According to r2SCAN meta-GGA, Rh2CdHg3 (Cmmm) (-1.5% [010] uniaxial strain) has a mean density of states in a window of roughly ±0.2 eV centred on EF of 0.350 states/eV per atom, a strain-induced change in total energy of 1.083 meV atom⁻¹ and a uniaxial stress (tension positive) of -1.159 GPa.
At the r2SCAN+SOC level, WNb (P42/mmc) shows a mean density of states in a window of roughly ±0.2 eV centred on EF of 0.882 states/eV per atom.
According to WC, beta-molybdenum monoboride (+0.5% (010) biaxial strain) has a mean density of states in a window of roughly ±0.2 eV centred on EF of 0.455 states/eV per atom and a Fermi velocity averaged over the Fermi surface of 5.749 10⁵ m/s.
According to r2SCAN+SOC, Ru2Ir (P-6m2) has a mean density of states in a window of roughly ±0.2 eV centred on EF of 0.779 states/eV per atom.
At the r2SCAN+SOC level, VNbP2 (Pmc21) shows a mean density of states in a window of roughly ±0.2 eV centred on EF of 0.484 states/eV per atom.
According to r2SCAN meta-GGA, Cd5S2SeTe2 (C2/m) has a mean density of states in a window of roughly ±0.2 eV centred on EF of 0.097 states/eV per atom.
According to HSE06 hybrid DFT, Sn5Ge2Si3 (Imm2) (ε_biax = -2.4% in the (100) plane, all other strains zero) has a mean density of states in a window of roughly ±0.2 eV centred on EF of 0.039 states/eV per atom, a strain-induced change in total energy of 15.70 meV atom⁻¹ and a direction-averaged in-plane stress σip (positive for tension) of -3.947 GPa.
At the r2SCAN+SOC level, ScNi4Au (F-43m) shows a mean density of states in a window of roughly ±0.2 eV centred on EF of 0.943 states/eV per atom.